Task: estimate the VASP (PBE, k-mesh) result for an uncharged VV defect in a (+2, +2, −1)%-strained 3C-SiC crystal.
Answer: zero-phonon line 0.7953 eV, Huang-Rhys factor S 0.912 and Stark dipole along z -0.789 D

Q: What does VASP (PBE, k-mesh) give for the NV⁻ center in 3C-SiC with two Ge cap atoms and C at the back site under (−2, −2, −1)% strain?
A: The zero-phonon line is 0.9492 eV, the radiative lifetime is 117 ns and the Stark dipole along z is 1.42 D.

Q: What does ΔSCF with r²SCAN (spin-purified singlet) give for the C_B(0,0) C_B(1,-1) C_B(1,0) C_N(0,-1) C_N(1,-1) C_N(1,1) defect in hBN under (+1, 0)% strain?
A: The zero-phonon line is 1.678 eV.